Simulation summary

At the r2SCAN level, an In atom (neighbours O at 1.99, 2.04, 2.06 and 2.14 Å; nearest metal Zn at 3.09 Å; 2.47 Å from the defect) at an O vacancy (charge +2; the missing O was bonded to 2 In and 1 Ga; nearest metals In at 2.3 Å, In at 2.5 Å, Ga at 3.0 Å, In at 3.2 Å and Ga at 3.4 Å) in amorphous form of InGaZnO4 (remark: such values missed their lab check, which had only other elements; a learned potential made the glass) shows a ¹¹⁵In nuclear quadrupole coupling constant (C_Q) of 325 MHz and an asymmetry parameter of the nuclear quadrupole interaction of 0.68.